chalcopyrite ZnGeSb2, copper interstitial defect (Cu(i)) by the study of a defect (r2SCAN, against HSE06's band edges) => defect's formation energy in mid-gap, under the growth that favours it 1.34 eV, interstitial's formation energy in mid-gap, from its element 1.34 eV
monoclinic As2Se2S (space group C2/m), aluminum interstitial defect (Al(i)) by the study of a defect (r2SCAN+rVV10, against HSE06's band edges) => defect's formation energy in mid-gap, under the growth that favours it 2.55 eV, interstitial's formation energy in mid-gap, from its element -0.18 eV